Simulation summary

At the r2SCAN+rVV10 level, triclinic C10H8N2O (#2) shows a second-order elastic constant C44 of 5.0 GPa, a second-order elastic constant C55 of 3.6 GPa, a second-order elastic constant C66 of 2.4 GPa, a second-order elastic constant C14 of -0.2 GPa, a second-order elastic constant C15 of -0.8 GPa and a second-order elastic constant C16 of -2.0 GPa. According to r2SCAN+rVV10, monoclinic Tb5Br8 (#12) has a second-order elastic constant C11 of 42.7 GPa, a second-order elastic constant C12 of 12.8 GPa, a second-order elastic constant C13 of 21.9 GPa, a second-order elastic constant C22 of 50.9 GPa, a second-order elastic constant C23 of 14.3 GPa and a second-order elastic constant C33 of 49.0 GPa. At the DFT (r2SCAN) level, hexagonal Ta9Ni2S6 (#189) shows a second-order elastic constant C11 of 213 GPa, a second-order elastic constant C12 of 103 GPa, a second-order elastic constant C13 of 93.7 GPa, a second-order elastic constant C33 of 265 GPa and a second-order elastic constant C44 of 73.7 GPa. At the DFT (r2SCAN) level, hexagonal RhAlO3 (#194) shows a second-order elastic constant C11 of 402 GPa, a second-order elastic constant C12 of 219 GPa, a second-order elastic constant C13 of 135 GPa, a second-order elastic constant C33 of 407 GPa and a second-order elastic constant C44 of 131 GPa. According to DFT (r2SCAN), tetragonal Ni6FeTi (#123) has a second-order elastic constant C11 of 373 GPa, a second-order elastic constant C12 of 95.5 GPa, a second-order elastic constant C13 of 168 GPa, a second-order elastic constant C33 of 302 GPa, a second-order elastic constant C44 of 140 GPa and a second-order elastic constant C66 of 67.9 GPa. According to r2SCAN+U, NiCo3(PO4)4 (Pm) has a second-order elastic constant C11 of 140 GPa, a second-order elastic constant C12 of 6.3 GPa, a second-order elastic constant C13 of 63.7 GPa, a second-order elastic constant C22 of 144 GPa, a second-order elastic constant C23 of 3.4 GPa and a second-order elastic constant C33 of 172 GPa. According to DFT (r2SCAN), hexagonal Al5Ta (#182) has a second-order elastic constant C11 of 203 GPa, a second-order elastic constant C12 of 79.3 GPa, a second-order elastic constant C13 of 74.0 GPa, a second-order elastic constant C33 of 244 GPa and a second-order elastic constant C44 of 82.8 GPa. At the DFT (r2SCAN) level, triclinic Li6Zn3B4O12 (#2) shows a second-order elastic constant C44 of 43.5 GPa, a second-order elastic constant C55 of 58.6 GPa, a second-order elastic constant C66 of 38.8 GPa, a second-order elastic constant C14 of -16.6 GPa, a second-order elastic constant C15 of 2.9 GPa and a second-order elastic constant C16 of 4.3 GPa. According to DFT (r2SCAN), rhombohedral SnIn15O24 (#148) has a second-order elastic constant C11 of 253 GPa, a second-order elastic constant C12 of 126 GPa, a second-order elastic constant C13 of 123 GPa, a second-order elastic constant C33 of 245 GPa, a second-order elastic constant C44 of 61.7 GPa and a second-order elastic constant C14 of 0.5 GPa. At the DFT (r2SCAN) level, parkerite-type Bi2Pd3Se2 shows a second-order elastic constant C44 of 5.1 GPa, a second-order elastic constant C55 of 18.5 GPa, a second-order elastic constant C66 of 16.7 GPa, a second-order elastic constant C15 of -2.7 GPa, a second-order elastic constant C25 of 0.2 GPa and a second-order elastic constant C35 of -1.0 GPa. According to r2SCAN+rVV10, Y6BiAs5 (C2/m) has a second-order elastic constant C11 of 145 GPa, a second-order elastic constant C12 of 38.6 GPa, a second-order elastic constant C13 of 51.8 GPa, a second-order elastic constant C22 of 145 GPa, a second-order elastic constant C23 of 51.5 GPa and a second-order elastic constant C33 of 132 GPa. According to DFT (r2SCAN), monoclinic PrAl3B4O12 (#15) has a second-order elastic constant C46 of 11.4 GPa. At the DFT (r2SCAN) level, NaCl-type InP shows a second-order elastic constant C11 of 163 GPa, a second-order elastic constant C12 of 46.1 GPa and a second-order elastic constant C44 of 33.8 GPa. At the r2SCAN+U level, triclinic InCo4BaO7 (#1) shows a second-order elastic constant C44 of 35.1 GPa, a second-order elastic constant C55 of 34.4 GPa, a second-order elastic constant C66 of 40.9 GPa, a second-order elastic constant C14 of -1.4 GPa, a second-order elastic constant C15 of -0.4 GPa and a second-order elastic constant C16 of 0.0 GPa. At the DFT (r2SCAN) level, tetragonal AlPd8 (#139) shows a second-order elastic constant C11 of 271 GPa, a second-order elastic constant C12 of 113 GPa, a second-order elastic constant C13 of 170 GPa, a second-order elastic constant C33 of 217 GPa, a second-order elastic constant C44 of 79.0 GPa and a second-order elastic constant C66 of 22.9 GPa. At the DFT (r2SCAN) level, CaLa3Mg2 (P4/mmm) shows a second-order elastic constant C11 of 45.2 GPa, a second-order elastic constant C12 of 22.2 GPa, a second-order elastic constant C13 of 22.0 GPa, a second-order elastic constant C33 of 32.7 GPa, a second-order elastic constant C44 of 27.8 GPa and a second-order elastic constant C66 of 32.0 GPa. At the r2SCAN+rVV10 level, C38H32As2 (C2) shows a second-order elastic constant C11 of 18.9 GPa, a second-order elastic constant C12 of 7.6 GPa, a second-order elastic constant C13 of 8.6 GPa, a second-order elastic constant C22 of 11.5 GPa, a second-order elastic constant C23 of 9.8 GPa and a second-order elastic constant C33 of 13.0 GPa. At the r2SCAN+rVV10 level, triclinic CrPSe4 (#2) shows a second-order elastic constant C24 of -4.6 GPa, a second-order elastic constant C25 of 0.2 GPa, a second-order elastic constant C26 of -1.5 GPa, a second-order elastic constant C34 of -3.1 GPa, a second-order elastic constant C35 of -2.1 GPa and a second-order elastic constant C36 of 0.4 GPa. According to DFT (r2SCAN), orthorhombic ZnFe6V5 (#71) has a second-order elastic constant C44 of 90.0 GPa, a second-order elastic constant C55 of 64.7 GPa and a second-order elastic constant C66 of 99.7 GPa. According to DFT (r2SCAN), monoclinic GaInAu2 (#11) has a second-order elastic constant C44 of 40.6 GPa, a second-order elastic constant C55 of 25.1 GPa, a second-order elastic constant C66 of 42.5 GPa, a second-order elastic constant C15 of 13.8 GPa, a second-order elastic constant C25 of -0.7 GPa and a second-order elastic constant C35 of -2.5 GPa. According to DFT (r2SCAN), rhombohedral PdIr2RhLa6 (#146) has a second-order elastic constant C11 of 68.3 GPa, a second-order elastic constant C12 of 37.6 GPa, a second-order elastic constant C13 of 35.2 GPa, a second-order elastic constant C33 of 68.7 GPa, a second-order elastic constant C44 of 20.8 GPa and a second-order elastic constant C14 of -0.7 GPa. According to r2SCAN+rVV10, monoclinic N2TeSe2 (#12) has a second-order elastic constant C46 of -0.4 GPa. According to DFT (r2SCAN), NdNiAl (P-62m) has a second-order elastic constant C11 of 120 GPa, a second-order elastic constant C12 of 57.8 GPa, a second-order elastic constant C13 of 73.9 GPa, a second-order elastic constant C33 of 147 GPa and a second-order elastic constant C44 of 50.7 GPa. According to DFT (r2SCAN), tetragonal Rh3TiLa2P4 (#115) has a second-order elastic constant C11 of 245 GPa, a second-order elastic constant C12 of 95.2 GPa, a second-order elastic constant C13 of 94.7 GPa, a second-order elastic constant C33 of 215 GPa, a second-order elastic constant C44 of 69.1 GPa and a second-order elastic constant C66 of 47.0 GPa.